Hf2TiS6 (space group C2/m), hydrogen interstitial defect (H_i) by HSE (remark: further charges may be stable) -> (0/+) thermodynamic transition level above the valence band edge 1.07 eV, (0/+) thermodynamic transition level below the conduction band edge 0.24 eV
(011)-oriented SrSeO3 surface (space group Pnma), terminated by O over Sr, from the bulk band edges by HSE -> E_vac − E_VBM 6.8 eV
KCu4AsS4 (space group P21), cobalt atom occupying an arsenic lattice site (Co_As) by r2SCAN with HSE06 band edges (remark: further charges may be stable) -> unpaired electron count at charge -1 3, unpaired electron count at charge -2 2
(0001)-oriented RbGdS2 surface (space group R-3m), terminated by half a layer of Rb over S by r2SCAN+rVV10 -> direction-averaged surface stress (tensile positive) 0.0 N/m